{"formula": "Ta-Mo compound TaMo5", "sg": "Cmmm, #65", "case": "pressure: 15 GPa", "xc": "r²SCAN", "longest Mo–X distance (X = first-shell neighbor) [Å]": 2.714, "relative volume variation [%]": -5.020}
{"formula": "Na3CuCl4", "sg": "I-42m", "xc": "HSE06", "calculated electronic band gap [eV]": 3.69}
{"formula": "indium rhodium telluride InRhTe2", "sg": "R-3m, #166", "case": "in the AuRhTe2 lattice", "xc": "AM05", "N(E) within ~0.2 eV of E_F [states/eV per atom]": 0.440, "mean Fermi velocity ⟨v_F⟩ [10⁵ m/s]": 5.565}
{"formula": "Mg3ZnS3Te", "sg": "Pm", "xc": "HSE06", "calculated minimum vertical band gap [eV]": 2.901, "hole conductivity effective mass (directional harmonic mean) [m_e]": 0.406}
{"formula": "CaZnGeSe4", "sg": "I-4", "xc": "r²SCAN", "heat of formation [eV per atom]": -0.96}
{"formula": "CHf3N2V", "sg": "I4mm, #107", "xc": "GGA-PBEsol", "wavenumber of the lowest-lying optical phonon at the Brillouin zone centre (negative if imaginary) [1/cm]": 135.8, "basal-plane resistivity due to electron-phonon scattering at 300 K [uOhm cm]": 61.13, "phonon-limited resistivity along the c axis at 300 K [uOhm cm]": 82.28, "electron-phonon coupling strength λ": 0.634, "electronic mean free path at T = 300 K [nm]": 2.498}
{"formula": "white tin (Sn)", "case": "+1.6% isotropic strain within the (100) plane", "xc": "optB88-vdW", "N(E) within ~0.2 eV of E_F [states/eV per atom]": 0.514, "mean Fermi velocity ⟨v_F⟩ [10⁵ m/s]": 11.97, "E_strain [meV per atom]": 2.243, "mean biaxial stress (tension positive) [GPa]": 0.251}
{"formula": "BaRhInSn", "sg": "R3m", "xc": "PET-OMat-S (machine-learned potential)", "remark": "without LO-TO splitting", "top zone-centre optical mode [1/cm]": 164}
{"formula": "CdGeO3", "sg": "R-3c, #167", "xc": "GGA-PBEsol", "electron band mass [m_e]": 0.18}
{"formula": "niobium carbide Nb3C2", "sg": "P-3m1, #164", "xc": "HSE06", "cell volume per atom [Å3/atom]": 12.9}
{"formula": "CH4", "sg": "I-43m, #217", "xc": "DD-r2SCANH", "calculated minimum vertical band gap [eV]": 12.80}
{"formula": "Ti-Ru-Rh-Al compound TiRu2RhAl2", "sg": "P4mm, #99", "xc": "HSE06", "N(E) within ~0.2 eV of E_F [states/eV per atom]": 0.249}